Simulation summary

formula, space group, method, DOS at the Fermi level (SOC included) [per eV per atom]
TiAu6Al2, Fmmm, r2SCAN, 0.24